We ran r2SCAN+rVV10 on Rh₂S₂IBr (No. 8) and found that its electron effective mass m* (in-plane) is 0.36 m0, its electron DOS effective mass is 0.77 m0, its effective density of states for electrons at T = 300 K is 1.7e+19 cm^-3, its energy difference between the first and second conduction bands is 0.64 eV, its effective hole mass is 1.4 m0 and its effective mass of holes within the layers is 1.3 m0.
We ran r2SCAN+rVV10 on MgIn₂Se₄ (No. 2) and found that its electron effective mass m* (in-plane) is 0.16 m0, its electron DOS effective mass is 0.16 m0, its effective density of states for electrons at T = 300 K is 1.6e+18 cm^-3, its energy difference between the first and second conduction bands is 0.74 eV, its effective hole mass is 1.3 m0 and its effective mass of holes within the layers is 0.87 m0.